Simulation summary

Calculations on Zr₅Bi (space group P-62m, #189) with DFT-r2SCAN yield a net magnetic moment μ of 0.02 μB/atom.

Calculations on V₂CrGe (space group P4₂/mmc, #131) with DFT-r2SCAN yield a plasma energy of 2.13 eV, an rms band velocity at the Fermi level of 2.06 ×10⁵ m/s, a ρ_0λ product of 24.1 ×10⁻¹⁶ Ω m², a min. plasma freq. of 2.12 eV, a largest intraband plasma frequency of 2.16 eV and a ρλ product along the best axis of 23.0 ×10⁻¹⁶ Ω m².

Calculations on Y₄PtSe₂S (space group P2/m, #10) with DFT-r2SCAN yield a 3p-projected electron count per S site in the occupied bands of 4.7 and a centroid of the occupied S 3p PDOS (E_F = 0) of -5.11 eV.

Calculations on InNbF6 (space group R-3) with r2SCAN shifted to the HSE06 gap yield an ordinary refractive index at 589 nm of 1.70 and a refractive index n_c at 589 nm of 1.73.